We ran PBEsol on substitutional Se on the Cl site (Se(Cl)) (site 2 of 3) in monoclinic Na₄AgCl₅ (C2/m) (1 in 15) and found that its net spin moment of the cell is 1 μB and its largest spin moment on one atom is 0.453 μB.